With DFT-r2SCAN, we obtain for BaSnZrTiO₆ [P4mm] a hole conductivity effective mass (directional harmonic mean) of 0.738 m_0.

Calculations on thiourea (CH₄N₂S) [Pnma] (at 2 gigapascals) with HSE06+D3 yield an electron band mass of 1.31 m_0.

With DFT-PBEsol, we obtain for CoNi₃Se₄ [P4̄3m] an atomic volume of 18 Å³ per atom.

With GFN1-xTB (tight binding), we obtain for GeSi₄C₅ [Cm] (remark: without LO-TO splitting) a maximum zone-center phonon frequency (no LO-TO splitting) of 743 cm^-1.

With PBE+U, we obtain for Eu₃Nd₄Hg₃ [P6₃mc] (remark: 4f levels left out) a theoretical k-mesh bandgap (can be wider than the actual bandgap, values under 0.1 eV given as 0) of 0.00 eV.

Calculations on Ga6C3N2 [R-3m] with vdW-DF-cx yield a D(E) averaged from about 0.4 eV below to about 0.4 eV above EF of 0.061 states/eV per atom.

Calculations on V₃O₄Se₂ [P3m1] with r²SCAN+D3(BJ) yield a net spin moment of 0.3 μ_B/atom.

With DFT-PBEsol, we obtain for Hf₂SiGeO₈ [Cmmm] (remark: without LO-TO splitting) a maximum zone-center phonon frequency (no LO-TO splitting) of 827 cm^-1.

Calculations on orthorhombic perovskite KNbO₃ (at 5 gigapascals) with mTASK yield a theoretical band gap of 3.0 eV.

With HSE06+D3(BJ), we obtain for C₂₀H₁₀N₄S₂ [P1̄] (at 3 gigapascals) an atomic volume of 10 Å³ per atom.

With DFT (LDA), we obtain for a freestanding sheet of NbSe₂Cl₂ (uniaxially strained in-plane by +2%, normal to a shortest lattice vector, remaining dimensions unchanged) an electron affinity χ of 4.4 eV.

With optPBE-vdW, we obtain for Ti₆NbAl₅ [Cmmm] an E_form of -0.3 eV per atom.

With MACE-MPA-0 (machine-learned potential), we obtain for VPd₆Au₂ [C2/m] an E_form of -0.1 eV per atom.

With DFT-r2SCAN, we obtain for CsCdBiBr₆ [P312] a bulk modulus B0 of 12 GPa.

Calculations on Mg2Hg2SSe3 [R3m] (-1.5% uniaxial strain along [1-100]) with DFT (LDA) (remark: doubtful: the gap is so narrow that the bands may be crossed or inverted) yield a theoretical band gap of 0.0 eV.

With DFT-HSE06, we obtain for CaAgSb [P-6m2] a D(E) averaged from about 0.2 eV below to about 0.2 eV above EF of 0.082 states/eV per atom.

Calculations on Mg₂PbH₆ [P3̄1m] with DFT-r2SCAN yield a bulk modulus B0 of 43 GPa.

Calculations on Pd₃Ni₃Ag₂AuSn₆ [R3] (-1% biaxial strain parallel to (101̄0)) with DFT-PBEsol yield a D(E) averaged from about 0.4 eV below to about 0.4 eV above EF of 0.356 states/eV per atom, an E_strain of 2.054 meV per atom and a mean in-plane stress σ∥ (positive = tensile) of -2.004 GPa.

Calculations on C11H17NO3 [P1] (+1.5% uniaxial strain along [001], other dimensions held) with r²SCAN+D3(BJ) (remark: doubtful) yield an electron band mass of 5.05 m_0.

With DFT-PBEsol, we obtain for CrRu3 [Pm-3m] (+0.8% uniaxial strain along [001]) a D(E) averaged from about 0.2 eV below to about 0.2 eV above EF of 1.060 states/eV per atom, an average Fermi velocity of 4.425 10⁵ m/s, an E_strain of 0.877 meV per atom and a uniaxial stress σ (positive in tension) of 2.546 GPa.

With DFT-r2SCAN, we obtain for Be₂GeSiSb₄ [I4̄] a density of 5.015 g/cm^3, an average nearest-neighbor distance of 2.493 Å, an a-axis lattice constant of 5.849 Å, a lattice constant c of 11.72 Å and an average Sb-site bond length (4 nearest neighbors) of 2.538 Å.

Calculations on MgAg₂SiSSe₃ [Cm] with DFT (LDA) yield a theoretical minimum vertical band gap of 0.756 eV.

Calculations on ZrCuAl [P6̄2m] with DFT-PBEsol yield a bulk modulus B0 of 133 GPa.

Calculations on NbPtSe₂Te₂ [P3̄m1] with DFT-HSE06 (remark: doubtful: it includes the strain energy of another functional's geometry) yield an E_form of -0.5 eV per atom.

With DFT-PBEsol, we obtain for MnPdNiGa [I-4m2] (+2% biaxial strain in the (001) plane) a D(E) averaged from about 0.2 eV below to about 0.2 eV above EF of 0.449 states/eV per atom, an average Fermi velocity of 4.505 10⁵ m/s, a spin polarisation in the vicinity of the Fermi level of -5.03 %, a largest single-site spin moment (m_max) of 3.484 Bohr magnetons, a magneto-crystalline anisotropy energy per atom (positive values indicate an easy axis) of -0.113 meV per atom and a Ku of -1.385 MJ/m³.

With DFT (LDA), we obtain for Ta₃W₂Mo₃ [Immm] a theoretical band gap of 0.0 eV.

Calculations on Fe₅Ir [Cmmm] with WC yield a D(E) averaged from about 0.2 eV below to about 0.2 eV above EF of 0.961 states/eV per atom, a spin polarisation in the vicinity of the Fermi level of 21.27 % and a largest single-site spin moment (m_max) of 2.485 Bohr magnetons.

With DFT-r2SCAN, we obtain for Cu₄Zn₂SiGeS₈ [C2] (uniaxial strain ∥ [010]: +1%) an electron band mass of 0.26 m_0.

With SevenNet-0 (machine-learned potential), we obtain for BaCuCrF₆ [C2] an atomic volume of 16 Å³ per atom.

Calculations on Au₈Ag₃ [C2/m] with PET-MAD-S 1.6 (machine-learned potential) (remark: without LO-TO splitting) yield a maximum zone-center phonon frequency (no LO-TO splitting) of 139 cm^-1.

Calculations on La₃Ni₂S₆ [I4/mmm] (+1.2% biaxial strain parallel to (001)) with DFT-HSE06 (remark: doubtful: this method may have relaxed the cell to another structure than the given one) yield a D(E) averaged from about 0.4 eV below to about 0.4 eV above EF of 0.170 states/eV per atom.

With WC, we obtain for RbBiS₂ [R3̄m] (remark: doubtful: it includes the strain energy of another functional's geometry) an E_form of -0.8 eV per atom.